| Compound | Symmetry | System | Theory | Remark | Pair binding energy (negative = bound) [eV] |
|---|---|---|---|---|---|
| Ge8Ru2AsP7 | P1 | pair arrangement: intermediate | HISS | doubtful: it includes the strain energy of another functional's geometry | 0.017 |